| Formula | Space group | Method | Result |
|---|---|---|---|
| Ba1 Sn2 Sr1 Zn2 | P-3m1, trigonal | DFT (r2SCAN) | cell length a 4.654 Å; unit-cell parameter c 9.565 Å; D_calc 5.489 g/cc; average distance from each atom to its closest neighbor 2.985 Å; minimum first-shell distance around Zn 2.688 Å; d_max from Zn to its first coordination shell 2.688 Å |
| Ge1 Mg1 Te2 | P4/mmm, tetragonal | DFT (r2SCAN) | average volume per atom 26 Å3/atom |